First-principles data

We ran SevenNet-l3i5 (machine-learned potential) on oxygen on the nitrogen site (O_N) (site 3 of 4) in InN8ScY6 (space group P2/m, no. 10) (substituted fraction x = 1/16) and found that its substitution energy E_sub is -3.02 eV.
We ran r2SCAN on F substituting for O in La6Sn2NO (space group Fm-3m) (1 in 4) (remark: doubtful) and found that its substitution energy E_sub is 0.79 eV.
When zinc on the lithium site (Zn_Li) in Br4Li2Mn (space group Cmmm, no. 65) (substituted fraction x = 1/8) is calculated with PBEsol, the substitution energy E_sub is 3.20 eV.
We ran r2SCAN on phosphorus on the carbon site (P_C) in Al2CNb3 (space group P4132, no. 213) (substituted fraction x = 1/4) and found that its substitution energy E_sub is 0.28 eV.